crystal	symmetry	case	theory	remark	result	measured
TiNbSi4	F222	(110) surface, 6.2 Å film	MACE-MPA-0 (machine-learned potential)	-	surface energy per unit area 2.28 J m-2	-
ZnI₂	-	sulfur substitutional on iodine (S(I)) in a sheet, 1 out of 24	PBEsol	-	calculated widest DOS gap near the Fermi level EF 2.232 eV; calculated energy of the lowest unoccupied state relative to the highest occupied state 0.480 eV	-
Zr₅AuSn₃	P6₃/mcm	-	PET-OMat-S (machine-learned potential)	-	ΔEf -0.61 eV atom⁻¹	-
HgTe(10-10)	P3₂21	11.0 Å thin film	LDA	doubtful: it includes the strain energy of another functional's geometry	surface energy per unit area 0.54 J m-2	-
Pd	Fm-3m	-	PBEsol	-	a 3.873 Å	a = 3.89 Å (cubic)
Ga₆As₅N	P31m	-	PBEsol	-	calculated bandgap energy 0.00 eV	-
α-quartz GeO₂(0001)	P3₁21	9.5 Å thin film	HSE06@PBE	-	calculated direct gap Eg,dir 5.477 eV	bulk GeO2 (hexagonal, quartz type, P3121): band gap = 6.6 eV
rhombohedral BiFeO3	R3c	-	PBE	-	a 5.619 Å; unit cell dimension c 14.03 Å	a = 5.58, c = 13.874 Å (rhombohedral R3c, powder, XRD Rietveld)
HfZrGe₂O₈	I-4	-	r2SCAN	-	electron band mass 0.93 m₀	-
MoSi₂C₃(010)	Imm2	9.7 Å thin film	PBE	-	WF 5.21 eV	-
Sn₃S₂Se₄	P3m1	bismuth substitutional on tin (Bi(Sn)) (site 2 of 3), 1 out of 12	r2SCAN	-	calculated widest DOS gap near the Fermi level EF 0.476 eV; calculated energy of the lowest unoccupied state relative to the highest occupied state 0.000 eV	-
CdCl₂	P-4m2	ultrathin sheet, thickness 1 layer	PBE+D3(BJ)	-	CBM depth below vacuum 4.29 eV	-
ordered Ge₀.₄Si₀.₆	C2/m	neutral missing germanium atom (V(Ge)) (next to 3 Ge and 1 Si), 30-atom supercell	PBEsol	-	average outward displacement of the defect's nearest neighbors -0.366 Å; maximum host-atom displacement Δr_max 0.434 Å	-
IrSi	P2₁3	iron substitutional on iridium (Fe(Ir)), 1 out of 16	r2SCAN	-	a 4.721 Å; average bond length at the dopant site (13 nearest neighbors) 2.666 Å; relative change in mean atomic volume -1.220 %	-
VMoN₂(10-10)	P-3m1	4.8 Å thin film	LDA	-	mean density of states in a window of roughly ±0.2 eV centred on EF 0.592 states/eV per atom	-
L12 Pd₃Au(111)	Pm-3m	4.5 Å thin film	PET-OMat-S (machine-learned potential)	-	surface energy per unit area 1.21 J m-2	-
rock-salt YN(110)	Fm-3m	6.9 Å thin film	PBEsol	-	surface energy per unit area 2.19 J m-2	-
β-Sn₃N₄(10-10)	-	7.6 Å thin film	MACE-MPA-0+D3(BJ) (machine-learned potential)	-	surface energy per unit area 1.33 J m-2	-
AlAs	I-4m2	neutral missing arsenic atom (V(As)), +1.5% biaxial strain in the (001) plane, 32-atom supercell	PBE0	doubtful: the k-mesh, or the interpolation on it, may be too coarse	M_tot per cell 0.000 μ_B; maximum atom-resolved spin moment 0.000 μ_B	-
GaAlS₃(010)	Cm	7.2 Å thin film	PBE+D3(BJ)	doubtful: it includes the strain energy of another functional's geometry	surface energy per unit area 0.56 J m-2	-
BaMgC₂O₆	R-3m	-	HSE06@PBE	-	calculated direct gap Eg,dir 6.258 eV	-
α-cristobalite-like CO₂(001)	-	9.9 Å thin film	PBE	-	CBM depth below vacuum 3.59 eV	-
Au₂O₃	Fdd2	neutral hydrogen interstitial (Hᵢ), Au-rich limit, 30-atom supercell	AM05	doubtful: it includes the strain energy of another functional's geometry	formation energy -0.51 eV	-
ZrTiC	R3m	(11-20) surface, 6.4 Å film	PBEsol	-	average nearest-neighbor distance ⟨dNN⟩ 2.079 Å; slab thickness between the outermost nuclei 4.950 Å; separation of the closest pair of atoms 1.995 Å	-
rutile VO₂	P4₂/mnm	-	PBEsol	-	mean density of states in a window of roughly ±0.2 eV centred on EF 0.503 states/eV per atom; spin polarization around the Fermi energy 82.99 %; maximum atom-resolved spin moment 1.015 μ_B	-
SnGe2C3	Imm2	(010) surface, 10.0 Å film, hydrogen-capped	HSE06@PBE	-	CBM depth below vacuum 2.02 eV	-
alpha-SnO	P4/nmm	neutral missing oxygen atom (V(O)), Sn-rich limit, 32-atom supercell	PET-OMAD-S (machine-learned potential)	doubtful: it includes the strain energy of another functional's geometry	formation energy 1.68 eV	-
Al2CO	P-6m2	-	MACE-MPA-0 (machine-learned potential)	-	V/N 11.0 Å³ per atom	-
Au₃CuSn₄(100)	C2/m	10.8 Å thin film	PBEsol+D3(BJ)	-	WF 4.24 eV	-
BiSbSe₃	R3m	ultrathin sheet, 3-layer	HSE06	doubtful	ionization potential (IP) 5.46 eV	-
Pt₂Si₃	P6₃/mmc	iron substitutional on platinum (Fe(Pt)), 1 out of 12	r2SCAN	-	substitutional energy 0.89 eV	-
Cd₃SeS₂	Imm2	-	PET-OMAD-S+D3(BJ) (machine-learned potential)	-	V/N 25.1 Å³ per atom	-